DFT results

an N vacancy near the interface of SiO2 on the polar faces of GaN, 1.3 Å into the GaN from interface 1, the Ga face, (0001), of GaN against SiO2, at a site bonded to 4 Ga / TASK (remark: one site in one model; one charge is only metastable; the same calculation in HSE06 missed its lab check) / ε(-2/-3) − E_VBM, GaN: 3.75 eV
H_i near the interface of Al0.25Ga0.75N grown pseudomorphically on GaN(0001), 2.5 Å into the Al0.25Ga0.75N from interface 1, the Ga face, (0001), of GaN against Al0.25Ga0.75N, bonded to 1 Ga + 1 N at charge +1, bonded to 1 Al + 2 Ga at charge -1 / DFT-HSE06 (remark: one site in one model; one charge is only metastable; its depth differs with its charge; this method missed its lab check) / ε(+1/0) − E_VBM, GaN: 3.62 eV / trap depth below the GaN conduction band edge, +1/0 transition: -0.41 eV / ε(+1/0) − E_VBM, Al0.25Ga0.75N: 3.81 eV / trap depth below the Al0.25Ga0.75N conduction band edge, +1/0 transition: -0.10 eV
interstitial H near the interface of Si3N4 on the polar faces of GaN, defect bound to 1 N at q = +1 and to 1 Si at q = -1, located in amorphous Si3N4 0.9 Å from interface 2 with N-polar (000-1) GaN / HISS (remark: one site in one model; one charge is only metastable; the same calculation in HSE06 missed its lab check) / ε(+1/0) − E_VBM, GaN: 5.23 eV
oxygen vacancy near the Al2O3/GaN(0001) interface, 3.6 Å into amorphous Al2O3 from interface 1 (Ga face, (0001), of GaN), site bonded to 3 Al / HISS (remark: one site in one model; a metastable level in HSE06; a lower structure may be missing; the same calculation in HSE06 missed its lab check) / ε(+2/+1) − E_VBM, GaN: 3.25 eV